Compound	Case	Method	Volume that one added Si atom takes up [Å³]	Change of the cell's net moment with one Si atom added [μB]
Ti2SiC MAX phase	Si interstitial (Si(i))	DFT-r2SCAN	11.0	0.00